Computed values

crystal & system & method & remark & BE(Zr 3d5/2) relative to E$_{vac}$ of the surface prior to adsorption (single-line experimental calibration) [eV] \\
\hline
clean monoclinic ZrO$_2$($\bar{1}$11) slab & Zr atom (bonded to 4 N, and to 2 O of the surface) of intact adsorbed Zr(NEtMe)4, θ = 0.75 nm⁻² & PBEsol ΔSCF on r2SCAN+rVV10 geometries & its lab check passed, but had no case like this; its calibration, in a metal, may not carry over; less sure for a transition metal in a compound & 185.37 \\